First-principles data

Al₃Ga₄InSb₈ in R3m, rhombohedral, external pressure of 1 GPa by PBEsol (remark: doubtful: the gap is so narrow that the bands may be crossed or inverted) => theoretical minimum direct energy gap 0.120 eV